With HSE06 hybrid DFT, we obtain for BaMgSn$_2$O$_6$ [C2/m, no. 12] (temperature: 300) a lattice thermal conductivity along the c axis at 300 K (BTE, HSE06) of 3.88 W/m·K.